## Ge3Se2S (Amm2)
vdW-DF-C09 results
density of states within about 0.2 eV of the Fermi level: 0.076 states/eV per atom

## PuSb (P4/mmm)
WC results
density of states within about 0.2 eV of the Fermi level: 2.381 states/eV per atom
mean Fermi velocity: 1.344 10⁵ m/s
spin polarisation near the Fermi level: 80.78 %
largest spin moment on one atom: 4.974 μB
observed: PuSb (Fm-3m): ordered moment 0.63 μB (for Pu)

## Y2Ag (P-62m), under an applied pressure of 2 GPa
r2SCAN results
density of states within about 0.2 eV of the Fermi level: 0.635 states/eV per atom

## Ta4B3P (R-3m), same cell size and shape as Ta4C3P
optPBE-vdW results
density of states within about 0.2 eV of the Fermi level: 0.404 states/eV per atom

## MoCo3Si4 (R3), (10-10) biaxial strain, ε = -1.5%
PBEsol results
density of states within about 0.2 eV of the Fermi level: 0.748 states/eV per atom
energy relative to the unstrained cell: 6.616 meV/atom
mean in-plane stress, positive in tension: -6.022 GPa

## ScAu4Sn (F-43m)
r2SCAN results
density of states within about 0.2 eV of the Fermi level: 0.516 states/eV per atom

## GdCoPbSi2 (Aem2)
PBEsol results
density of states within about 0.2 eV of the Fermi level: 0.457 states/eV per atom
spin polarisation near the Fermi level: -8.32 %
largest spin moment on one atom: 6.913 μB

## YCrRh6 (P4/mmm)
LDA results
density of states within about 0.2 eV of the Fermi level: 0.851 states/eV per atom

## Rh4NiCu5 (P3m1), (0001) biaxial strain, ε = +0.5%
HSE06 results
density of states within about 0.2 eV of the Fermi level: 0.413 states/eV per atom
spin polarisation near the Fermi level: -10.34 %
largest spin moment on one atom: 1.192 μB

## inverse Heusler Ti2FeGa (F-43m), uniaxially strained by +2.4% along [111]
LDA (VWN) results
density of states within about 0.2 eV of the Fermi level: 1.660 states/eV per atom
mean Fermi velocity: 1.461 10⁵ m/s

## NiCuAl2 (Imm2), (001) biaxial strain, ε = +2%
r2SCAN results
density of states within about 0.2 eV of the Fermi level: 0.384 states/eV per atom
mean Fermi velocity: 6.641 10⁵ m/s
energy relative to the unstrained cell: 7.994 meV/atom
mean in-plane stress, positive in tension: 4.987 GPa

## YPtPO (P4/nmm)
AM05 results
density of states within about 0.2 eV of the Fermi level: 0.358 states/eV per atom

## Ti2AuNiCu2In2 (P-4m2), same cell size and shape as Zr2AuNiCu2In2
optPBE-vdW results
density of states within about 0.2 eV of the Fermi level: 0.406 states/eV per atom

## Ir3Au (P4/mmm)
r2SCAN results
density of states within about 0.2 eV of the Fermi level: 0.774 states/eV per atom
mean Fermi velocity: 5.417 10⁵ m/s

## Cu3Au-type Ni3In
WC results
density of states within about 0.2 eV of the Fermi level: 1.172 states/eV per atom
mean Fermi velocity: 2.153 10⁵ m/s
spin polarisation near the Fermi level: -31.10 %
largest spin moment on one atom: 0.184 μB

## Ca3BeGe6 (Pm)
PBEsol results
density of states within about 0.2 eV of the Fermi level: 0.372 states/eV per atom

## NbIr2Al6 (Fmmm)
mBEEF results
density of states within about 0.2 eV of the Fermi level: 0.534 states/eV per atom

## AlB2-type BaGa2 (P6/mmm)
HSE06 results
density of states within about 0.2 eV of the Fermi level: 0.455 states/eV per atom
shear modulus (Hill average): 29.21 GPa
Young's modulus (Hill average): 70.25 GPa
elastic constant C11: 88.94 GPa
elastic constant C12: 25.99 GPa
elastic constant C13: 14.20 GPa

## BaYCo2O5 (P4/mmm), ferromagnetic
r2SCAN results
density of states within about 0.2 eV of the Fermi level: 0.479 states/eV per atom
spin polarisation near the Fermi level: -68.03 %
largest spin moment on one atom: 2.409 μB

## Sc5Co4Cu (P4/mmm)
r2SCAN results
density of states within about 0.2 eV of the Fermi level: 0.449 states/eV per atom

## MnBr2Cl (Ama2)
LDA results
density of states within about 0.2 eV of the Fermi level: 0.569 states/eV per atom
spin polarisation near the Fermi level: 70.65 %
largest spin moment on one atom: 3.008 μB

## C11b Cr2Al, uniaxially strained by -2% along [100]
MS-B86bl results
density of states within about 0.2 eV of the Fermi level: 0.755 states/eV per atom
mean Fermi velocity: 3.114 10⁵ m/s

## MnPd5Si (P4/mmm)
MS1 results
density of states within about 0.2 eV of the Fermi level: 0.419 states/eV per atom
spin polarisation near the Fermi level: 9.43 %
largest spin moment on one atom: 4.066 μB

## WMn2InB4 (Pmmm)
BLYP results
density of states within about 0.2 eV of the Fermi level: 0.472 states/eV per atom
spin polarisation near the Fermi level: -10.60 %
largest spin moment on one atom: 1.297 μB

## K2BaPtO4 (I-4m2), (001) biaxial strain, ε = -2%
r2SCAN results
density of states within about 0.2 eV of the Fermi level: 1.329 states/eV per atom
energy relative to the unstrained cell: 8.794 meV/atom
mean in-plane stress, positive in tension: -4.263 GPa

## Hf5Mn4Co (P4/mmm), on the lattice of Hf5Ru4Co
r2SCAN results
density of states within about 0.2 eV of the Fermi level: 1.155 states/eV per atom
spin polarisation near the Fermi level: -51.96 %
largest spin moment on one atom: 2.964 μB

## NbSn2S6 (C2/m), +3% uniaxial strain along [001], other dimensions held
r²SCAN+D3(BJ) results
density of states within about 0.2 eV of the Fermi level: 0.199 states/eV per atom
energy relative to the unstrained cell: 3.675 meV/atom
uniaxial stress, positive in tension: 1.866 GPa

## Mn2Rh3Sb (P-3m1), (0001) biaxial strain, ε = -1.5%
AM05 results
density of states within about 0.2 eV of the Fermi level: 0.594 states/eV per atom
spin polarisation near the Fermi level: -6.08 %
largest spin moment on one atom: 3.666 μB

## CaTl2As2 (P6_3/mmc)
LDA results
density of states within about 0.2 eV of the Fermi level: 0.075 states/eV per atom

## PtCu5 (P4/mmm)
LDA results
density of states within about 0.2 eV of the Fermi level: 0.350 states/eV per atom

## HfMn2As2 (I4/mmm)
PBEsol results
density of states within about 0.2 eV of the Fermi level: 0.808 states/eV per atom

## TiW2Ge2 (P4/mbm), same cell size and shape as TiTa2Ge2
r2SCAN results
density of states within about 0.2 eV of the Fermi level: 0.662 states/eV per atom